## Pd(SO<sub>4</sub>)<sub>2</sub> (C2/m)
GW (G0W0 from r²SCAN) results
calculated energy band gap: 3.4 eV

## K<sub>2</sub>Hf(BO<sub>3</sub>)<sub>2</sub> (R-3m)
HSE06 results
calculated energy band gap: 5.8 eV

## V<sub>4</sub>OF<sub>11</sub> (P1)
HSE06 results
calculated energy band gap: 2.4 eV

## ameghinite (NaB<sub>3</sub>O<sub>3</sub>(OH)<sub>4</sub>)
HSE06 results
calculated energy band gap: 7.4 eV